Calculated properties

PdPt3Ga (Cmcm) / r²SCAN / CIELAB lightness L* 83 / CIELAB a* 0.00 / b* 3 / C* 3
CaPdAl (Pbcm) / r²SCAN / CIELAB lightness L* 81 / CIELAB a* -1 / b* 2 / C* 3